S5 Ta2 (No. 15)
functional: PBE0-1/3
theoretical direct gap Eg,dir: 2.114 eV